Simulation summary

With r2SCAN, we obtain for beryllium [P63/mmc] (5 GPa) a c-axis resistivity–mean free path product of 25.47 10⁻¹⁶ Ω m². Calculations on F3INa4 [Pm-3m] with PBEsol yield a volume per atom of 19.8 Å3/atom.